hafnium zirconate [No. 7], H–F complex (H_i–F_O), polar orthorhombic phase, Hf and Zr in alternate (001) planes, charge +1, spin 1/2, on the O site with 1 Hf and 2 Zr at a mean 2.11 Å, about C1 symmetry, nucleus: Zr with 6 O at 2.10 to 2.40 Å and 1 F at 2.20 Å, with the most spin
functional: hybrid DFT (HSE06)
remark: not checked against measurements; this charge is never the stable one
⁹¹Zr nuclear quadrupole coupling constant (NQCC): 21.6 MHz
EFG asymmetry parameter η: 0.43

H interstitial close to the Si(001)/Si3N4 interface, 2.1 Å into the Si from interface 1, bonded to 1 Si at charge +1, bonded to 1 Si at charge -1
functional: hybrid DFT (HSE06)
remark: one site in one model; this method missed its lab check
isotropic Si-29 hyperfine coupling constant of the atom with the largest spin density, charge state 0: -309.3 MHz

gas-phase reaction Y(hmds)3 → Y(hmds)2 + hmds, hmds: bis(trimethylsilyl)amido
functional: a collision-limit estimate on r2SCAN-D4//PBE0-D3(BJ)
remark: not checked against measurements; the functionals disagree widely
upper-bound log10 k(p→∞) at 200 °C, with k in s⁻¹: -28.3
upper-bound log10 k(p→∞) at 300 °C, with k in s⁻¹: -19.4
upper-bound log10 k(p→∞) at 400 °C, with k in s⁻¹: -13.1

monoclinic HfO2(-111) hydroxylated to 2.3 bridged and 2.3 terminal OH groups/nm², C atom (bonded to 2 H, C and S) of intact adsorbed BuSH, coverage 0.76 per nm²
functional: HSE06 ΔSCF on r2SCAN+rVV10 geometries
remark: not checked against measurements
core-level C 1s binding-energy shift (relative to C bonded to 2 H, C and S in gaseous BuSH): -0.74 eV

amorphous Al2O3 film surface with an areal OH density of 7.2/nm², reaction butanal → butanal* (bound by its C and its O), 1.11 nm² cell, gas at 10 Pa
functional: transition-state theory on optB88-vdW//r2SCAN+rVV10
remark: r2SCAN+rVV10 missed its lab check on sticking probabilities; includes a surface proton's move; one patch of a glass that a learned potential made; the product can fall back, so it assumes a further step that takes 1 s; the product is barely a minimum; the slab has a lower form; with estimated vibrations
log10(r_net / s⁻¹) per site at 150 °C, competing reactions neglected: -9.3
log10(r_net / s⁻¹) per site at 250 °C, competing reactions neglected: -10.3
log10(r_net / s⁻¹) per site at 350 °C, competing reactions neglected: -11.0
log10(r_net / s⁻¹) per site at 450 °C, competing reactions neglected: -11.5

amorphous phase of Si2N2O, over 5 cells of 110 atoms
functional: PBE0-D3(BJ) on r2SCAN+rVV10 geometries
remark: a learned potential made the glass
calculated Γ-point bandgap (median, with band-tail states): 5.47 eV

CuAu-ordered GaAlAs2 [P-4m2], Ru on Ga's site, an ordered alloy, with the pure elements as reservoirs
functional: hybrid DFT (HSE06)
remark: a hybrid suits this metal reservoir poorly; not checked against measurements
midgap formation energy: 2.30 eV
most stable charge state with the Fermi level at midgap: 0.00 e
ΔE_f(q = +1) with the Fermi energy at the VBM: 1.53 eV
ΔE_f(q = 0) with the Fermi energy at the VBM: 2.30 eV
ΔE_f(q = -1) with the Fermi energy at the VBM: 3.54 eV
ΔE_f(q = -2) with the Fermi energy at the VBM: 5.23 eV

the aqueous conversion of [Zr(C2O4)(OH)3(H2O)]⁻ (distorted octahedral, singlet, ligand bound by 2 carboxyl O) to [Zr(C2O4)(OH)3(H2O)2]⁻ (pentagonal bipyramidal, singlet, ligand bound by 2 carboxyl O), balanced by liquid water; ligand, in any protonation state: oxalate
functional: LC-ωPBE-D3(BJ)/SMD//B3LYP-D4 with no outer waters
remark: not checked against measurements
standard Gibbs free energy change at 25 °C: 30.4 kJ/mol

amorphous In-Ga-Zn oxide (In:Ga:Zn = 10:1:1), In atom (bonded to 6 O; 2.75 Å from the defect) at interstitial H (charge +1; as a hydroxyl; nearest metals In at 2.5 Å, In at 2.7 Å, Ga at 2.7 Å, In at 2.8 Å and In at 2.9 Å)
functional: HSE06 on r2SCAN geometries
remark: such values missed their lab check, which had only other elements; a learned potential made the glass; includes a lasting rearrangement of the glass
¹¹⁵In quadrupolar coupling constant C_Q: 194 MHz

the gas-phase reaction Fe(CO)4(py) → Fe(CO)3(py) + CO, py: pyridine
functional: a collision-limit estimate on r2SCAN-D4//PBE0-D3(BJ)
remark: not checked against measurements; a ground state's spin is unsure
upper-bound log10 k(p→∞) at 200 °C, with k in s⁻¹: 4.1
upper-bound log10 k(p→∞) at 300 °C, with k in s⁻¹: 6.9
upper-bound log10 k(p→∞) at 400 °C, with k in s⁻¹: 8.8

H segregated to the Σ3 (111)[1-10] symmetric tilt GB in body-centred cubic Mo, interstitial, 1.45 solute atoms per nm²
functional: LAK + Landauer transport
remark: the same calculation in r2SCAN missed its lab check on pure metals' clean boundaries; may not be converged
increase in resistance-area product over the clean boundary: 0.062 fΩ m²
resistance-area product: 0.866 fΩ m²
average electron reflection coefficient: 50.2 %
areal Landauer conductance: 0.5792 ×10¹⁵ S/m²

third transition state in the aqueous cleavage of the Si-C bond of Si(OH)3-C≡CH (a cluster model of a low-k film, as made or after a plasma) by HF2⁻, 3 further explicit waters, etchant at 1 mol/L, associative path; at this point: 2 H transfers
functional: ωB97M-V/SMD//B3LYP-D4
IAO atomic charge at the Si centre: 1.99 e
IAO charge on the leaving C: -0.47 e

Ru substituting for one Ni atom at a depth of 3.3 Å in Ni/Si-terminated NiSi(010), axes b < a < c
functional: rev-vdW-DF2
remark: this method missed its lab check on pure metals
formation energy of substitutional Ru on the Ni site, referenced to solid Ru and ferromagnetic solid Ni: 0.11 eV
E_segr from a like site at 5.0 Å depth to this site (negative if exothermic): -0.02 eV

3C-SiC [F-43m], Hf on Si's site, neutral
functional: PBEsol (partly with r2SCAN force constants) + T-matrix and Boltzmann transport
remark: the same calculation in r2SCAN missed its lab check; rough, as it's largely extrapolated to long waves; from a small supercell, whose images affect the defect strongly
k_L (300 K, defect conc. 1e21 cm⁻³): 43.7 W/m·K

wurtzite ZnO alloyed with Li and B at 16.7% and 16.7% of the cation sites, respectively, stress-free, one quasi-random Zn32Li8B8O48 cell, single domain
functional: DFT-LDA
remark: the same calculation in r2SCAN+rVV10 missed its lab check
piezoelectric strain coefficient d33: 14.1 pm/V
piezoelectric strain coefficient d31: -6.3 pm/V
piezoelectric strain coefficient d15: -9.9 pm/V
substrate-clamped piezoelectric response d33,f along c: 7.57 pm/V

second intermediate in the aqueous cleavage of the B-O bond of B(OH)2-OPO(OH)2 (a cluster model of borophosphosilicate glass) by acid hydrolysis with H3O⁺, 3 further explicit waters, etchant at 1 mol/L, associative path; at this point: adduct
functional: B3LYP-D4/C-PCM
distance between the central B and the leaving O: 1.542 Å

h-BN-like bulk GaN (layers kept flat) with 18.8% of the cations replaced by Be and 6.25% of the N atoms removed for charge compensation, stress-free, one quasi-random Ga39Be9N45 cell
functional: r2SCAN+rVV10
remark: not checked against measurements
a-axis lattice constant: 3.274 Å
c lattice parameter: 4.546 Å

atomic F adsorbed on a free monolayer of MoS2, with one top S in 16 missing, coverage 0.72 per nm²
functional: rev-vdW-DF2//r2SCAN+rVV10
remark: not checked against measurements
E_ad (negative values indicate attraction to the surface): -4.44 eV
adsorption energy E_ads, with ½ E(F2) as the adsorbate reference: -3.26 eV

hydrolytic cleavage of the silicon–germanium bond of the SiGe model compound SiH2(GeH3)-GeH3 by H2O in an aqueous medium, 3 further explicit waters, in pure water, an alternative to the lowest path found, direct path with no adduct
functional: PBE0-D3(BJ)/SMD//B3LYP-D4
remark: this method missed its lab check; rough, as a constrained structure stands in for a saddle; ωB97M-V's barriers for Ge and SiGe are far above those from measured etch rates
Gibbs energy of activation at 25 °C taken as the largest increase from the reactants or any preceding minimum: 123.4 kJ/mol

InGaZnO4 (amorphous), H atom (of a hydroxyl; nearest O at 0.985 and 1.74 Å; its O has Ga at 1.90 Å (which has 4 O), In at 2.29 Å (5 O)) at interstitial H (charge +1; as a hydroxyl; nearest metals Ga at 2.4 Å, Zn at 2.5 Å, In at 2.7 Å, Ga at 2.8 Å and In at 3.1 Å)
functional: LAK on r2SCAN geometries
remark: such values missed their lab check, which had only other elements; a learned potential made the glass
electric quadrupole coupling constant C_Q of the ²H nucleus: 0.229 MHz
EFG asymmetry parameter η: 0.10

pseudomorphic Au on Re(0001), 2 monolayers
functional: r2SCAN+rVV10
Φ: 5.27 eV
shortest distance between the first layer and substrate Re atoms: 2.89 Å
mean Bader charge per first-layer atom: -0.14 e
layer-resolved Hirshfeld spin moment per atom of the top layer, absolute value: 0.00 Bohr magnetons
first moment of the top layer's d-projected DOS relative to E_F: -3.94 eV

hafnium(IV) silicate [No. 141], interstitial N (N_i) diffusion, path: the lowest for long-range travel along one line, charge -3
functional: DFT (r2SCAN)
remark: a rival form or path lies close; not checked against measurements
activation volume for migration (positive when the barrier increases with pressure): -4.8 Å^3
rate of change of the diffusion barrier with equibiaxial tensile strain in the (001) plane: 145 meV/%
min. dE_m/dε over orientations (uniaxial stress ∥ [100], tensile ε > 0): 67 meV/%
max. dE_m/dε over orientations (uniaxial stress ∥ [100], tensile ε > 0): 71 meV/%

gas-phase silylation Si(CH3)3(N(CH3)2) + Si2H6 → CH3Si(CH3)2SiH3 + SiH3N(CH3)2
functional: ωB97X-D3(BJ)
entropy of reaction at 298 K and 1 bar: 13.3 J/(mol K)
vibrational zero-point term in Δ_rH: 1.8 kJ/mol

2-atom Cu cluster adsorbed on H-passivated Si(100)-2×1, one H bonded to every dimer atom, lowest form found, unreacted with the surface
functional: rev-vdW-DF2
remark: the same calculation in r2SCAN+rVV10 missed its lab check; an atom lies within the surface; includes the cost of raising sunken adatoms to the surface
cluster binding energy per atom vs. separated adatoms on the surface (positive = bound): 0.41 eV
energy to remove one atom from the cluster as an isolated adatom: 0.81 eV